Compound	Space group	Functional	Magnetization M [μB per atom]
Ni11Zr36N12Po	Pm	r2SCAN meta-GGA	0.00
Ti6Ru2C5	R-3m	r2SCAN meta-GGA	0.00
Bi3SeS3	P21/m	r2SCAN+rVV10	0.00
Sn3Cu4Sb	P63/mmc	r2SCAN+rVV10	0.00